AlIn₂Ga₃Sb₆ (P31m) was studied in revPBE (remark: doubtful: it includes the strain energy of another functional's geometry), where its mixing energy relative to InGaSb₂ and AlGaSb₂ in the P3m1 structure equals -2.408 meV atom⁻¹.